Computed values

When adsorbed C2H6 on Al-terminated Ni2Al3(10-11) is calculated with detailed balance with unit sticking on r²SCAN+rVV10//rev-vdW-DF2 (remark: the same calculation in rev-vdW-DF2 missed its lab check on binding energies), the log₁₀ of the desorption rate coefficient in s⁻¹ at 200 °C is 11.6, the log₁₀ of the desorption rate coefficient in s⁻¹ at 300 °C is 11.8 and the log₁₀ of the desorption rate coefficient in s⁻¹ at 400 °C is 11.9.

We ran detailed balance with unit sticking on optB88-vdW//rev-vdW-DF2 on NH3 adsorbate on Al/Cu-terminated θ-phase CuAl2(101) (remark: the same calculation in rev-vdW-DF2 missed its lab check on binding energies) and found that its log₁₀ of the desorption rate coefficient in s⁻¹ at 200 °C is 7.5, its log₁₀ of the desorption rate coefficient in s⁻¹ at 300 °C is 8.8 and its log₁₀ of the desorption rate coefficient in s⁻¹ at 400 °C is 9.8.

We ran detailed balance with unit sticking on RPBE//rev-vdW-DF2 on HF adsorbed on the Si-terminated HfSi(210) surface (b < c < a) (remark: the same calculation in rev-vdW-DF2 missed its lab check on binding energies) and found that its log₁₀ of the desorption rate coefficient in s⁻¹ at 200 °C is 11.3, its log₁₀ of the desorption rate coefficient in s⁻¹ at 300 °C is 11.9 and its log₁₀ of the desorption rate coefficient in s⁻¹ at 400 °C is 12.3.

When adsorbed C2H2 on Al-terminated NiAl(100) is calculated with detailed balance with unit sticking on r²SCAN+rVV10//rev-vdW-DF2 (remark: the same calculation in rev-vdW-DF2 missed its lab check on binding energies), the log₁₀ of the desorption rate coefficient in s⁻¹ at 200 °C is -16.8, the log₁₀ of the desorption rate coefficient in s⁻¹ at 300 °C is -10.9 and the log₁₀ of the desorption rate coefficient in s⁻¹ at 400 °C is -6.8.

We ran detailed balance with unit sticking on rev-vdW-DF2 on CO2 adsorbed on the Al/Ru-terminated RuAl(110) surface (remark: this method missed its lab check on binding energies) and found that its log₁₀ of the desorption rate coefficient in s⁻¹ at 200 °C is 9.1, its log₁₀ of the desorption rate coefficient in s⁻¹ at 300 °C is 10.2 and its log₁₀ of the desorption rate coefficient in s⁻¹ at 400 °C is 11.0.

We ran detailed balance with unit sticking on rev-vdW-DF2 on CH4 adsorbed on Al/Cu-terminated η2-CuAl(001) (axes b < c < a) (remark: this method missed its lab check on binding energies) and found that its log₁₀ of the desorption rate coefficient in s⁻¹ at 200 °C is 11.1, its log₁₀ of the desorption rate coefficient in s⁻¹ at 300 °C is 11.2 and its log₁₀ of the desorption rate coefficient in s⁻¹ at 400 °C is 11.2.

When Ir(CH2CHCH2)3 adsorbed on Ir(100) is calculated with detailed balance with unit sticking on optB88-vdW//rev-vdW-DF2 (remark: the same calculation in rev-vdW-DF2 missed its lab check on binding energies), the log₁₀ of the desorption rate coefficient in s⁻¹ at 200 °C is -1.1, the log₁₀ of the desorption rate coefficient in s⁻¹ at 300 °C is 2.2 and the log₁₀ of the desorption rate coefficient in s⁻¹ at 400 °C is 4.5.